Simulation summary

isolated system of one neutral sodium atom and one neutral xenon atom, pair potential normalized to the Coulomb repulsion of the bare nuclei, lowest electronic state obtained; scalar-relativistic r2SCAN (remark: not checked against measurements); screening function of the repulsive pair potential at 3.25 Å 4.16e-05; screening function of the repulsive pair potential at 3.5 Å 2.39e-05; screening function of the repulsive pair potential at 3.75 Å 1.23e-05
isolated system of one neutral titanium atom and one neutral germanium atom, pair potential normalized to the Coulomb repulsion of the bare nuclei, lowest electronic state obtained; scalar-relativistic r2SCAN (remark: not checked against measurements); screening function of the repulsive pair potential at 0.25 Å 0.189; screening function of the repulsive pair potential at 0.3 Å 0.147; screening function of the repulsive pair potential at 0.35 Å 0.118; screening function of the repulsive pair potential at 0.4 Å 0.0963; screening function of the repulsive pair potential at 0.45 Å 0.0760; screening function of the repulsive pair potential at 0.5 Å 0.0599
isolated system of one neutral molybdenum atom and one neutral silver atom, pair potential normalized to the Coulomb repulsion of the bare nuclei, lowest electronic state obtained; scalar-relativistic r2SCAN (remark: not checked against measurements); screening function of the repulsive pair potential at 0.7 Å 0.0237; screening function of the repulsive pair potential at 0.8 Å 0.0158; screening function of the repulsive pair potential at 0.9 Å 0.0106; screening function of the repulsive pair potential at 1 Å 0.00723; screening function of the repulsive pair potential at 1.1 Å 0.00503; screening function of the repulsive pair potential at 1.2 Å 0.00355
an isolated pair of neutral V and Zr atoms, lowest electronic state found, the interaction energy over the bare nuclei's repulsion; scalar-relativistic r2SCAN (remark: not checked against measurements); screening function of the repulsive pair potential at 0.6 Å 0.0400; screening function of the repulsive pair potential at 0.7 Å 0.0275; screening function of the repulsive pair potential at 0.8 Å 0.0183
an isolated pair of neutral Zr and Nb atoms, lowest electronic state found, the interaction energy over the bare nuclei's repulsion; scalar-relativistic r2SCAN (remark: not checked against measurements; r2SCAN's free Zr atom has a configuration that isn't the lowest in CCSD(T)); screening function of the repulsive pair potential at 1 Å 0.00807; screening function of the repulsive pair potential at 1.1 Å 0.00547; screening function of the repulsive pair potential at 1.2 Å 0.00366; screening function of the repulsive pair potential at 1.3 Å 0.00238; screening function of the repulsive pair potential at 1.4 Å 0.00148; screening function of the repulsive pair potential at 1.5 Å 0.000847
isolated system of one neutral fluorine atom and one neutral argon atom, pair potential normalized to the Coulomb repulsion of the bare nuclei, lowest electronic state obtained; scalar-relativistic r2SCAN (remark: not checked against measurements); screening function of the repulsive pair potential at 2.4 Å -9.69e-05
isolated system of one neutral iron atom and one neutral rhodium atom, pair potential normalized to the Coulomb repulsion of the bare nuclei, lowest electronic state obtained; scalar-relativistic r2SCAN (remark: not checked against measurements); screening function of the repulsive pair potential at 0.25 Å 0.175; screening function of the repulsive pair potential at 0.3 Å 0.135; screening function of the repulsive pair potential at 0.35 Å 0.106; screening function of the repulsive pair potential at 0.4 Å 0.0839; screening function of the repulsive pair potential at 0.45 Å 0.0674; screening function of the repulsive pair potential at 0.5 Å 0.0550
isolated system of one neutral iron atom and one neutral indium atom, pair potential normalized to the Coulomb repulsion of the bare nuclei, lowest electronic state obtained; scalar-relativistic r2SCAN (remark: not checked against measurements); screening function of the repulsive pair potential at 2.2 Å -0.000126; screening function of the repulsive pair potential at 2.4 Å -0.000213
isolated system of one neutral boron atom and one neutral rubidium atom, pair potential normalized to the Coulomb repulsion of the bare nuclei, lowest electronic state obtained; scalar-relativistic r2SCAN (remark: not checked against measurements); screening function of the repulsive pair potential at 0.125 Å 0.412; screening function of the repulsive pair potential at 0.15 Å 0.357; screening function of the repulsive pair potential at 0.2 Å 0.274; screening function of the repulsive pair potential at 0.25 Å 0.220; screening function of the repulsive pair potential at 0.3 Å 0.182; screening function of the repulsive pair potential at 0.35 Å 0.149
isolated system of one neutral nickel atom and one neutral cesium atom, pair potential normalized to the Coulomb repulsion of the bare nuclei, lowest electronic state obtained; scalar-relativistic r2SCAN (remark: not checked against measurements); screening function of the repulsive pair potential at 2.2 Å -7.01e-05
isolated system of one neutral potassium atom and one neutral zirconium atom, pair potential normalized to the Coulomb repulsion of the bare nuclei, lowest electronic state obtained; scalar-relativistic r2SCAN (remark: not checked against measurements); screening function of the repulsive pair potential at 0.25 Å 0.187; screening function of the repulsive pair potential at 0.3 Å 0.148; screening function of the repulsive pair potential at 0.35 Å 0.121; screening function of the repulsive pair potential at 0.4 Å 0.0963; screening function of the repulsive pair potential at 0.45 Å 0.0770; screening function of the repulsive pair potential at 0.5 Å 0.0628
an isolated pair of neutral Sr and Ag atoms, lowest electronic state found, the interaction energy over the bare nuclei's repulsion; scalar-relativistic r2SCAN (remark: not checked against measurements); screening function of the repulsive pair potential at 2.2 Å 2.55e-05; screening function of the repulsive pair potential at 2.4 Å -6.86e-05; screening function of the repulsive pair potential at 2.6 Å -0.000125
isolated system of one neutral silicon atom and one neutral potassium atom, pair potential normalized to the Coulomb repulsion of the bare nuclei, lowest electronic state obtained; scalar-relativistic r2SCAN (remark: not checked against measurements); screening function of the repulsive pair potential at 1.6 Å 0.00324; screening function of the repulsive pair potential at 1.8 Å 0.00182; screening function of the repulsive pair potential at 2 Å 0.000976; screening function of the repulsive pair potential at 2.2 Å 0.000161; screening function of the repulsive pair potential at 2.4 Å -0.000497; screening function of the repulsive pair potential at 2.6 Å -0.000946
isolated system of one neutral cobalt atom and one neutral xenon atom, pair potential normalized to the Coulomb repulsion of the bare nuclei, lowest electronic state obtained; scalar-relativistic r2SCAN (remark: not checked against measurements); screening function of the repulsive pair potential at 0.7 Å 0.0227; screening function of the repulsive pair potential at 0.8 Å 0.0160; screening function of the repulsive pair potential at 0.9 Å 0.0110
an isolated pair of neutral Mn and Mo atoms, lowest electronic state found, the interaction energy over the bare nuclei's repulsion; scalar-relativistic r2SCAN (remark: not checked against measurements); screening function of the repulsive pair potential at 2 Å -4.69e-05; screening function of the repulsive pair potential at 2.2 Å -0.000100
an isolated pair of neutral Mg and In atoms, lowest electronic state found, the interaction energy over the bare nuclei's repulsion; scalar-relativistic r2SCAN (remark: not checked against measurements); screening function of the repulsive pair potential at 1.8 Å 0.00110; screening function of the repulsive pair potential at 2 Å 0.000609; screening function of the repulsive pair potential at 2.2 Å 0.000251; screening function of the repulsive pair potential at 2.4 Å 2.77e-05; screening function of the repulsive pair potential at 2.6 Å -0.000101; screening function of the repulsive pair potential at 2.8 Å -0.000165
isolated system of one neutral sulfur atom and one neutral scandium atom, pair potential normalized to the Coulomb repulsion of the bare nuclei, lowest electronic state obtained; scalar-relativistic r2SCAN (remark: not checked against measurements); screening function of the repulsive pair potential at 0.45 Å 0.0947; screening function of the repulsive pair potential at 0.5 Å 0.0791; screening function of the repulsive pair potential at 0.6 Å 0.0574; screening function of the repulsive pair potential at 0.7 Å 0.0433; screening function of the repulsive pair potential at 0.8 Å 0.0319; screening function of the repulsive pair potential at 0.9 Å 0.0223
isolated system of one neutral scandium atom and one neutral gallium atom, pair potential normalized to the Coulomb repulsion of the bare nuclei, lowest electronic state obtained; scalar-relativistic r2SCAN (remark: not checked against measurements); screening function of the repulsive pair potential at 1.1 Å 0.00736; screening function of the repulsive pair potential at 1.2 Å 0.00520; screening function of the repulsive pair potential at 1.3 Å 0.00367; screening function of the repulsive pair potential at 1.4 Å 0.00259; screening function of the repulsive pair potential at 1.5 Å 0.00183; screening function of the repulsive pair potential at 1.6 Å 0.00128
isolated system of one neutral boron atom and one neutral gold atom, pair potential normalized to the Coulomb repulsion of the bare nuclei, lowest electronic state obtained; scalar-relativistic r2SCAN (remark: not checked against measurements); screening function of the repulsive pair potential at 0.2 Å 0.220; screening function of the repulsive pair potential at 0.25 Å 0.170; screening function of the repulsive pair potential at 0.3 Å 0.134; screening function of the repulsive pair potential at 0.35 Å 0.106; screening function of the repulsive pair potential at 0.4 Å 0.0844; screening function of the repulsive pair potential at 0.45 Å 0.0680
an isolated pair of neutral Ne and Ta atoms, lowest electronic state found, the interaction energy over the bare nuclei's repulsion; scalar-relativistic r2SCAN (remark: not checked against measurements); screening function of the repulsive pair potential at 0.6 Å 0.0330; screening function of the repulsive pair potential at 0.7 Å 0.0217
isolated system of one neutral lithium atom and one neutral osmium atom, pair potential normalized to the Coulomb repulsion of the bare nuclei, lowest electronic state obtained; scalar-relativistic r2SCAN (remark: not checked against measurements); screening function of the repulsive pair potential at 0.4 Å 0.0865; screening function of the repulsive pair potential at 0.45 Å 0.0696; screening function of the repulsive pair potential at 0.5 Å 0.0564; screening function of the repulsive pair potential at 0.6 Å 0.0378
isolated system of one neutral nitrogen atom and one neutral silicon atom, pair potential normalized to the Coulomb repulsion of the bare nuclei, lowest electronic state obtained; scalar-relativistic r2SCAN (remark: not checked against measurements); screening function of the repulsive pair potential at 0.9 Å 0.0242; screening function of the repulsive pair potential at 1 Å 0.0142; screening function of the repulsive pair potential at 1.1 Å 0.00686; screening function of the repulsive pair potential at 1.2 Å 0.00174; screening function of the repulsive pair potential at 1.3 Å -0.00163; screening function of the repulsive pair potential at 1.4 Å -0.00369
isolated system of one neutral molybdenum atom and one neutral platinum atom, pair potential normalized to the Coulomb repulsion of the bare nuclei, lowest electronic state obtained; scalar-relativistic r2SCAN (remark: not checked against measurements); screening function of the repulsive pair potential at 0.8 Å 0.0116; screening function of the repulsive pair potential at 0.9 Å 0.00774; screening function of the repulsive pair potential at 1 Å 0.00518
isolated system of one neutral gallium atom and one neutral germanium atom, pair potential normalized to the Coulomb repulsion of the bare nuclei, lowest electronic state obtained; scalar-relativistic r2SCAN (remark: not checked against measurements); screening function of the repulsive pair potential at 0.25 Å 0.177; screening function of the repulsive pair potential at 0.3 Å 0.140; screening function of the repulsive pair potential at 0.35 Å 0.108; screening function of the repulsive pair potential at 0.4 Å 0.0842; screening function of the repulsive pair potential at 0.45 Å 0.0674; screening function of the repulsive pair potential at 0.5 Å 0.0548
an isolated pair of neutral Nb and In atoms, lowest electronic state found, the interaction energy over the bare nuclei's repulsion; scalar-relativistic r2SCAN (remark: not checked against measurements); screening function of the repulsive pair potential at 0.8 Å 0.0161; screening function of the repulsive pair potential at 0.9 Å 0.0111; screening function of the repulsive pair potential at 1 Å 0.00783; screening function of the repulsive pair potential at 1.1 Å 0.00566; screening function of the repulsive pair potential at 1.2 Å 0.00414; screening function of the repulsive pair potential at 1.3 Å 0.00303
isolated system of one neutral scandium atom and one neutral rhodium atom, pair potential normalized to the Coulomb repulsion of the bare nuclei, lowest electronic state obtained; scalar-relativistic r2SCAN (remark: not checked against measurements); screening function of the repulsive pair potential at 0.25 Å 0.180; screening function of the repulsive pair potential at 0.3 Å 0.144; screening function of the repulsive pair potential at 0.35 Å 0.113; screening function of the repulsive pair potential at 0.4 Å 0.0897; screening function of the repulsive pair potential at 0.45 Å 0.0726; screening function of the repulsive pair potential at 0.5 Å 0.0595
isolated system of one neutral helium atom and one neutral barium atom, pair potential normalized to the Coulomb repulsion of the bare nuclei, lowest electronic state obtained; scalar-relativistic r2SCAN (remark: not checked against measurements); screening function of the repulsive pair potential at 3.75 Å 0.000198; screening function of the repulsive pair potential at 4 Å 0.000198
isolated system of one neutral copper atom and one neutral lanthanum atom, pair potential normalized to the Coulomb repulsion of the bare nuclei, lowest electronic state obtained; scalar-relativistic r2SCAN (remark: not checked against measurements); screening function of the repulsive pair potential at 0.3 Å 0.122; screening function of the repulsive pair potential at 0.35 Å 0.0961; screening function of the repulsive pair potential at 0.4 Å 0.0766; screening function of the repulsive pair potential at 0.45 Å 0.0603; screening function of the repulsive pair potential at 0.5 Å 0.0479; screening function of the repulsive pair potential at 0.6 Å 0.0317
isolated system of one neutral copper atom and one neutral bromine atom, pair potential normalized to the Coulomb repulsion of the bare nuclei, lowest electronic state obtained; scalar-relativistic r2SCAN (remark: not checked against measurements); screening function of the repulsive pair potential at 2 Å -0.000456
isolated system of one neutral titanium atom and one neutral ruthenium atom, pair potential normalized to the Coulomb repulsion of the bare nuclei, lowest electronic state obtained; scalar-relativistic r2SCAN (remark: not checked against measurements); screening function of the repulsive pair potential at 0.25 Å 0.179; screening function of the repulsive pair potential at 0.3 Å 0.143; screening function of the repulsive pair potential at 0.35 Å 0.111; screening function of the repulsive pair potential at 0.4 Å 0.0887; screening function of the repulsive pair potential at 0.45 Å 0.0717; screening function of the repulsive pair potential at 0.5 Å 0.0586
an isolated pair of neutral H and V atoms, lowest electronic state found, the interaction energy over the bare nuclei's repulsion; scalar-relativistic r2SCAN (remark: not checked against measurements; r2SCAN's free V atom has a configuration that isn't the lowest in CCSD(T)); screening function of the repulsive pair potential at 0.35 Å 0.190; screening function of the repulsive pair potential at 0.4 Å 0.153; screening function of the repulsive pair potential at 0.45 Å 0.124; screening function of the repulsive pair potential at 0.5 Å 0.101; screening function of the repulsive pair potential at 0.6 Å 0.0677; screening function of the repulsive pair potential at 0.7 Å 0.0463
isolated system of one neutral beryllium atom and one neutral magnesium atom, pair potential normalized to the Coulomb repulsion of the bare nuclei, lowest electronic state obtained; scalar-relativistic r2SCAN (remark: not checked against measurements); screening function of the repulsive pair potential at 0.25 Å 0.283; screening function of the repulsive pair potential at 0.3 Å 0.243; screening function of the repulsive pair potential at 0.35 Å 0.210; screening function of the repulsive pair potential at 0.4 Å 0.178; screening function of the repulsive pair potential at 0.45 Å 0.150; screening function of the repulsive pair potential at 0.5 Å 0.126